First-principles data

aqueous equilibrium [Ag(CN)2]⁻ + CN⁻ ⇌ [Ag(CN)3]²⁻, ligand, in any protonation state: cyanide / r2SCAN-D4/SMD//B3LYP-D4 with 12 explicit outer waters (remark: the same calculation in ωB97M-V/SMD missed its lab check; the method's mean absolute error on like measurements is 1.9 log units) / log K for binding at 25 °C 3.7
amorphous Ga-Zn oxide (Ga:Zn = 1:5), O atom (bonded to 1 Ga and 2 Zn; 2.84 Å from the defect) at interstitial H (charge -1; as H on metal; nearest metals Ga at 1.6 Å, Zn at 2.0 Å, Zn at 2.8 Å, Zn at 2.9 Å and Zn at 3.1 Å) / DFT (r2SCAN) (remark: such values missed their lab check; a learned potential made the glass; usually not the lowest form at this charge; includes a lasting rearrangement of the glass) / NQCC C_Q for ¹⁷O 3.28 MHz / asymmetry parameter of the nuclear quadrupole interaction 0.35
zinc blende Al0.75Sc0.25N with In on 4.17% of the cation sites, stress-free, one quasi-random Al34Sc12In2N48 cell / DFT-PBEsol (remark: not checked against measurements) / lattice parameter a 4.518 Å
4-atom Rh cluster on a θ-TaN(0001) slab whose next N plane is replaced entirely by NH, not reacted with the substrate / r2SCAN+rVV10 (remark: this method missed its lab check; a lower flat form between the capping groups may have been missed; rests on an intact structure that is metastable against reacting with the surface; the program warned about an electronic state; the slab's magnetism may be an artefact; an idealized termination) / energy of the heaped or upright form less the flat-lying form -1.70 eV
interstitial In impurity in hydrogenated silicon carbonitride dielectric (amorphous SiCN:H, [H] = 39 at.%), charge state q = +3, lowest-energy site per supercell, averaged over supercells / DFT (r2SCAN) (remark: this method missed its lab check; the glass is a bond-switching model) / first-neighbour distance of the In atom 1.90 Å
the gas-phase dissociative electron attachment e⁻ + Hf(MeCp)2Me → Hf(MeCp)Me⁻ + MeCp / B2GP-PLYP-D3(BJ)//ωB97X-D3(BJ) (remark: not checked against measurements; spin-contaminated) / 0 K thermochemical threshold energy 4.50 eV
c-silicon, point defect Geᵢ, μ_tot(q = +1) = 1 μB, μ_tot(q = 0) = 0 μB, q = +1 in a metastable atomic configuration / hybrid DFT (HSE06) (remark: one charge is never the lowest (negative U)) / (+1/0) level relative to the valence band maximum 0.29 eV / (+1/0) level's depth below the conduction band minimum 0.84 eV
alpha-cristobalite SiO₂ (101) surface, single silanol coverage 4.9 /nm², reaction O-H* + SiH2(NEt2)2 → O-SiH2(NEt2)* + HNEt2 (first ligand exchange), in-plane supercell area 1.63 nm² / rev-vdW-DF2//r2SCAN+rVV10 (remark: not checked against measurements) / adsorption energy prior to reaction, negative for binding -0.96 eV / ΔE_rxn from the separated reactants to the separated products -0.90 eV / E_rxn at the most stable site found (separated products vs. separated reactants) -1.06 eV / reaction energy excluding product desorption (separated reactants to adsorbed products) -1.26 eV / E_des of the gaseous product 0.36 eV
the reaction SiH3CH3* → CH3* + SiH3* on Si-terminated IrSi(011) (axes b < a < c) precovered with 3.2 (Cp) per nm², 1.57 nm² cell / r2SCAN+rVV10//rev-vdW-DF2 (remark: not checked against measurements) / reaction energy for separately adsorbed reactants and products -1.44 eV
gas-phase dissociative electron attachment e⁻ + GeMe3(CH2Ph) → GeMe2(CH2Ph)⁻ + CH3 / r2SCAN-D4//ωB97X-D3(BJ) (remark: not checked against measurements) / 0 K thermochemical threshold energy 1.64 eV
intermediate formed when NiCl₂ undergoes gas-phase ligand exchange with BH₃ to yield NiHCl and BH₂Cl, total spin 1, having the pre-existing bonds as well as the new ones / r2SCAN-D4//ωB97X-D3(BJ) (remark: not checked against measurements) / enthalpy change from the free reactants at 298 K -139.6 kJ/mol
orthorhombic rhodium silicide (RhSi) (space group #62), oxygen trapped by the silicon vacancy / PBEsol on rescaled r2SCAN geometries (remark: not checked against measurements) / log10 of the vacancy concentration per host atom required to trap 50% of the O at 100 °C -23.6 / log10 of the vacancy concentration per host atom required to trap 50% of the O at 400 °C -13.3 / log10 of the vacancy concentration per host atom required to trap 50% of the O at 800 °C -8.6
CuAl2 (space group I4/mcm), free-standing 0.48 nm diameter [001] nanowire, 6 atoms per repeat, as Al4Cu2 / DFT (r2SCAN) (remark: this method missed its lab check on elements' work functions; counted from a Fermi level inside its gap) / work function Φ 4.19 eV
amorphous In-Ga-Zn oxide (In:Ga:Zn = 1:1:4), O atom (neighbours Ga at 1.90 Å (which has 4 O), Zn at 2.02 Å (5 O), Zn at 2.07 Å (4 O), Zn at 2.10 Å (5 O); 3.96 Å from the defect) at an O vacancy (charge 0; the missing O was bonded to 1 In, 1 Ga and 1 Zn; nearest metals Ga at 1.4 Å, Zn at 1.5 Å, In at 2.8 Å, Ga at 3.3 Å and Zn at 3.5 Å), 1 eV broadening, energy scale calibrated to ZnO's measured peak / r2SCAN with a full core hole (remark: such values missed their lab check; a learned potential made the glass) / oxygen K-edge XAS onset (0.25 Mb cross-section threshold) 532.28 eV / O K-edge XAS centroid (528–548 eV) 538.48 eV / O K-edge XANES peak energy (peak 1 of 3) 534.1 eV / E_peak (O K-edge XAS, 2nd of 3 peaks) 538.0 eV / O K-edge absorption peak energy (3rd of 3 peaks) 541.8 eV
wurtzite-structure GaN with 16.7% of its cation sites occupied by Gd, (0001) film, ε_xx = ε_yy = +2%, single SQS cell (Ga₄₀Gd₈N₄₈) / r2SCAN+rVV10 / volume per cation 25.29 Å³ / c-to-a ratio 1.545 / u_avg (wurtzite internal parameter) 0.3885 / (σ_xx + σ_yy)/2 with z along the plane normal, tensile positive 6.2 GPa
a single Mn adatom on Ru(0001) / DFT-PBEsol (remark: the same calculation in r2SCAN+rVV10 missed its lab check on metal adatoms) / E_ads (vs. isolated atom, negative = bound) -3.986 eV
one H2 molecule on free-standing graphene with a six-atom hole (one ring) whose 6 rim atoms each carry one H / rev-vdW-DF2 on r2SCAN+rVV10 geometries (remark: r2SCAN+rVV10 missed its lab check on the few such cases measured; partly strain, at r2SCAN+rVV10's lattice constant) / energy of the penetration transition state with respect to the free gas 0.62 eV / permeation barrier from the physisorbed state 0.69 eV
amorphous indium gallium oxide with an atomic In:Ga ratio of 1:1, O atom (bonded to 2 In and 1 Ga; 3.29 Å from the defect) at interstitial H (charge +1; as a hydroxyl; nearest metals In at 2.6 Å, Ga at 2.8 Å, In at 2.8 Å, Ga at 3.0 Å and Ga at 3.0 Å) / LAK on r2SCAN geometries (remark: such values missed their lab check; a learned potential made the glass) / NQCC C_Q for ¹⁷O 5.18 MHz
gas-phase bond fission of Al(CF₃)Cl₂ yielding Al(CF₃)Cl + Cl / PBE0-D3(BJ)//ωB97X-D3(BJ) (remark: not checked against measurements) / bond dissociation energy at 0 K 4.85 eV
gaseous ClCN, name: cyanogen chloride / ωB97M-V//ωB97X-D3(BJ) / positive-ion energy change on relaxing from the neutral's geometry -0.20 eV
CH₃CC* → CH₂CC* + H* on the Si-terminated CoSi₂(111) surface / harmonic transition-state theory on rev-vdW-DF2 (remark: this method missed its lab check on barriers) / log10 of the forward rate constant in s⁻¹ at 200 °C -2.1 / log10 of the forward rate constant in s⁻¹ at 300 °C 0.5 / log10 of the forward rate constant in s⁻¹ at 400 °C 2.3 / log10 of the backward rate constant in site⁻¹ s⁻¹ at 300 °C and unit coverages 3.7
cubic tungsten (W) (space group #229), point defect Brᵢ, 1 bar Br₂ atmosphere, in the absence of compound formation / PBEsol on rescaled r2SCAN geometries (remark: not checked against measurements; the small cell strains the interstitial, raising its energy) / log10 of the bromine solubility (atoms per host atom) at 100 °C -148.7 / log10 of the bromine solubility (atoms per host atom) at 400 °C -84.3 / log10 of the bromine solubility (atoms per host atom) at 800 °C -54.4
gas-phase reaction HfI4 + HF → HfFI3 + HI / PBE0-D3(BJ) (remark: not checked against measurements; the barrier from the reactants' complex may be much higher) / ΔH‡ (298 K), one step, relative to separated reactants 5.4 kJ/mol / ΔS‡ (298 K, 1 bar), one step, relative to separated reactants -125 J/(mol K)
monoclinic (P21/c) ZrO2 with Sc on 6.25% of the cation sites, compensating vacancies on 1.56% of the O sites and uncompensated vacancies on 1.56% of the O sites, stress-free, one quasi-random Zr30Sc2O62 cell / DFT (r2SCAN) (remark: not checked against measurements) / calculated bandgap (counting any defect levels) 1.65 eV